DFT results

We ran r2SCAN on CaYAuAg in #216 and found that its density of states N(E) averaged over approximately EF ± 0.4 eV is 0.634 states/eV per atom.
When the neutral molybdenum vacancy (4-fold site) in Mo3VS4Te4 in #44 (24-atom simulation cell) is calculated with mTASK, the density of states N(E) averaged over approximately EF ± 0.4 eV is 0.231 states/eV per atom.
When a neutral Pt vacancy (9-fold site) in Pt2GeSi2 in P-1 (30-atom cell) is calculated with PBEsol, the density of states N(E) averaged over approximately EF ± 0.4 eV is 0.340 states/eV per atom.
When BaAuIn2Ge in #107 is calculated with r2SCAN+SOC, the density of states N(E) averaged over approximately EF ± 0.4 eV is 0.322 states/eV per atom.
When CaLa3Pt2 in #26 is calculated with HSE06, the density of states N(E) averaged over approximately EF ± 0.4 eV is 0.758 states/eV per atom.
We ran BEEF-vdW on RuRhZnSn in #216 and found that its density of states N(E) averaged over approximately EF ± 0.4 eV is 0.396 states/eV per atom.
When Rh3Al2Pt22 in #1 (distant dopant pair) is calculated with PBEsol, the density of states N(E) averaged over approximately EF ± 0.4 eV is 1.201 states/eV per atom.
We ran LDA on the neutral zirconium vacancy (site 1 of 3) in Zr5C4N in #12 (30-atom simulation cell) and found that its density of states N(E) averaged over approximately EF ± 0.4 eV is 0.335 states/eV per atom.
We ran HISS on the neutral zinc vacancy in Zr3AgZn2 in #123 (24-atom simulation cell) and found that its density of states N(E) averaged over approximately EF ± 0.4 eV is 0.620 states/eV per atom.
We ran r2SCAN on nitrogen incorporated on the carbon sublattice (site 4 of 8) in Nb3Si5C8 in #156 (12.5% N doping) and found that its density of states N(E) averaged over approximately EF ± 0.4 eV is 0.397 states/eV per atom.
When germanium incorporated on the carbon sublattice (site 1 of 2) in ZrTa4C3 in #194 (16.7% Ge doping) is calculated with LDA, the density of states N(E) averaged over approximately EF ± 0.4 eV is 0.615 states/eV per atom.
When neutral gold on the zinc site (site 3 of 3) in Ba2PdAu3Zn4 in #115 (30-atom simulation cell) is calculated with r2SCAN, the density of states N(E) averaged over approximately EF ± 0.4 eV is 0.425 states/eV per atom.
We ran r2SCAN on titanium incorporated on the scandium sublattice in ScCuZnAl in #216 (1 out of 8) and found that its density of states N(E) averaged over approximately EF ± 0.4 eV is 0.303 states/eV per atom.
When the neutral magnesium vacancy in MgAuSb in #119 (-2% biaxial strain in the (001) plane, 24-atom supercell) is calculated with r2SCAN+D3(BJ), the density of states N(E) averaged over approximately EF ± 0.4 eV is 0.161 states/eV per atom.
We ran r2SCAN on HfGe2BiO8 in #119 and found that its density of states N(E) averaged over approximately EF ± 0.4 eV is 0.139 states/eV per atom.
We ran r2SCAN on NbAu2 in #139 and found that its density of states N(E) averaged over approximately EF ± 0.4 eV is 0.660 states/eV per atom.